First-principles data

| Compound | Symmetry | Case | Method | Result |
|---|---|---|---|---|
| Pt5AgZn6 | Cmmm | neutral Pt vacancy (site 2 of 3), 36-atom cell | PBEsol | DOS within ~0.4 eV of E_F 0.234 states/eV per atom |
| TiMoGe4 | C2/m | - | r2SCAN | DOS within ~0.4 eV of E_F 0.359 states/eV per atom |
| Ti4Zn | Fmmm | - | PBEsol | DOS within ~0.4 eV of E_F 1.210 states/eV per atom |
| LaYPd4Al2 | P-6m2 | Pd_i^{0}, periodic cell with 32 atoms | HSE06 | DOS within ~0.4 eV of E_F 0.411 states/eV per atom |
| Sn3Ge3Si | Imm2 | V_Sn^{0} (site 2 of 6), periodic cell with 28 atoms | r²SCAN+SOC | DOS within ~0.4 eV of E_F 0.186 states/eV per atom |
| Mo2Ir3Co3 | Pm | - | r²SCAN+rVV10 | DOS within ~0.4 eV of E_F 0.580 states/eV per atom; spin polarisation of the electronic states near the Fermi level 5.21 %; highest spin moment of any atom 1.437 μ_B |
| La2Pd4ZnAl3 | C222 | Ba_La, 1 out of 8 | r2SCAN | DOS within ~0.4 eV of E_F 0.634 states/eV per atom |
| Sr2PtAl | R3m | V_Pt^{0}, periodic cell with 28 atoms | HISS | DOS within ~0.4 eV of E_F 0.672 states/eV per atom |
| HfPTe | C2/m | - | GAM | DOS within ~0.4 eV of E_F 0.154 states/eV per atom |
| HfZr2NbN4 | P2/m | Cl_N (next to 2 Hf, 1 Nb and 3 Zr), 1 out of 16 | PBEsol | DOS within ~0.4 eV of E_F 0.358 states/eV per atom |
| Ca3Pt4Zn7 | P-1 | Al_Zn (next to 3 Pt and 5 Zn), 1 out of 14 | PBEsol | DOS within ~0.4 eV of E_F 0.391 states/eV per atom |
| Sr4Mg2In6Al7Cd | Amm2 | middle pair | PBEsol | DOS within ~0.4 eV of E_F 0.285 states/eV per atom |